Simulation summary

Within DFT-LDA, the cesium cobalt chloride CsCoCl3 (space group No. 194) is found to have a net magnetic moment of 0.6 μB per atom.
Within GGA-PBEsol, Fe6Mn3PdNi2 intermetallic (space group No. 123) (remark: doubtful) is found to have a net magnetic moment of 0.7 μB per atom.
Bi2ClNdO4 (space group No. 123) was studied in HSE, where its net magnetic moment equals 0.4 μB per atom.
Co4Pd3Ni intermetallic (space group No. 71) was studied in r2SCAN-L, where its net magnetic moment equals 1.1 μB per atom.
USb (space group Pm-3m) was studied in PBEsol+SOC, where its net magnetic moment equals 1.3 μB per atom.
Within GGA-PBEsol, Mn2Pb (space group P-62m) is found to have a net magnetic moment of 2.2 μB per atom.
Within HSE, the manganese chromium telluride Mn2CrTe6 (space group No. 12) (on the lattice of V2CrTe6) is found to have a net magnetic moment of 1.0 μB per atom.
Within r²SCAN, RuCoCuAl (space group P4mm) (+6.75% shear strain between [001] and [110]) is found to have a net magnetic moment of 0.5 μB per atom.
LuVNO (space group P4/mmm) was studied in r2SCAN+SOC, where its net magnetic moment equals 0.0 μB per atom.
the scandium titanium vanadium oxide ScTi2VO6 (space group No. 146) (R3 order with 88% unlike pairs) was studied in r²SCAN, where its net magnetic moment equals 0.4 μB per atom.
B2 PuSe was studied in r²SCAN, where its net magnetic moment equals 3.0 μB per atom.
MnCu4In3 intermetallic (space group No. 156) (on the lattice of AgCu4In3) was studied in GGA-PBEsol, where its net magnetic moment equals 0.5 μB per atom.